crystal, functional, remark, decadic logarithm of the forward rate coefficient in s⁻¹ at 200 °C, decadic logarithm of the forward rate coefficient in s⁻¹ at 300 °C, decadic logarithm of the forward rate coefficient in s⁻¹ at 400 °C, "log₁₀(k_−1/s⁻¹), reverse step, per site with θ = 1 for each reacting adsorbate, T = 300 °C"
reaction Ru(C6H6)* → Ru(cyclo[CCHCHCHCHCH])* + H* on Ru(10-11), harmonic transition-state theory on optB88-vdW//rev-vdW-DF2, the same calculation in rev-vdW-DF2 missed its lab check on barriers, 5.3, 6.7, 7.7, 3.7
(CH₃)₃CN* dissociation to CH₃C(CH₂)(CH₃)N* + H* at the (110) surface of molybdenum, harmonic transition-state theory on r2SCAN+rVV10//rev-vdW-DF2, the same calculation in rev-vdW-DF2 missed its lab check on barriers, 4.6, 6.0, 7.0, 2.8